First-principles data

According to r2SCAN, Ni₉EuSi₂ [#141] has a mean Eu Bader volume of 16.6 Å³, a mean Ni Bader volume of 11.9 Å³ and a mean Si Bader volume of 10.9 Å³.

According to r2SCAN, FeCuSe₄ [#10] has a mean Cu Bader volume of 12.2 Å³, a mean Fe Bader volume of 11.4 Å³ and a mean Se Bader volume of 23.4 Å³.

According to r2SCAN, Cu₉Mg₂Eu [#194] has a mean Eu Bader volume of 17.8 Å³, a mean Mg Bader volume of 6.4 Å³ and a mean Cu Bader volume of 16.0 Å³.

According to r2SCAN, Na3PdSc3O8 [R-3m] has a mean Na Bader volume of 8.1 Å³, a mean Pd Bader volume of 11.3 Å³, a mean Sc Bader volume of 8.4 Å³ and a mean O Bader volume of 15.2 Å³.